| Compound | Case | Theory | Remark | NH binding energy referenced to the free radical (EF at the valence band edge EV of amorphous InGaZnO4, positive if favorable) [eV] |
|---|---|---|---|---|
| V_O–NH complex near the a-SiO2/a-InGaZnO4 interface (model 2) | in the amorphous InGaZnO4, 2.3 Å away from interface 1 | DFT-r2SCAN | one site in one model; the defect moves or rebonds away from this site; an unsure charge correction; a lower structure may be missing; the passivant doesn't stay bonded at the defect; includes a wider rearrangement of the stack; not checked against measurements | 4.11 |